Crystal; Space group; Theory; Average electron effective mass [m_e]
CsRbTe5; #8; r2SCAN+rVV10; 0.26
FrNa5P2; #71; r2SCAN+rVV10; 0.13
LiCuIn2S4; #82; DFT-r2SCAN; 0.22
Bi3RuO7; #20; DFT-r2SCAN; 0.71